Simulation summary

When NH3 on Ru(10-15) + 1.2 chd/nm² precoverage (1.69 nm² cell, chd: 1,3-cyclohexadiene) is calculated with RPBE//rev-vdW-DF2 (remark: the same calculation in rev-vdW-DF2 missed its lab check on clean surfaces), the ΔE_ads (negative for stable adsorption) is -0.62 eV.